Crystal; Functional; Remark; Final-state energy for CH4 dissociation onto adjacent sites (r2SCAN) [eV]
Chevrel phase CaMo6S8 (11-20); r²SCAN; on (11−20), C next to Mo, H to S; 1.15